Simulation summary

Sr2AgSb (space group Fm-3m), (111) surface; r²SCAN+rVV10; surface energy 0.65 J/m²
AuO (space group P4_2/mmc), (100) slab; DFT-r2SCAN; surface energy 0.21 J/m²
CsTaO3 (cesium tantalate) (space group Pbcm), (120) slab; DFT-r2SCAN; surface energy 0.25 J/m²
HgCd3Se4 (space group I-42m), (102) slab; r²SCAN+rVV10; surface energy 0.43 J/m²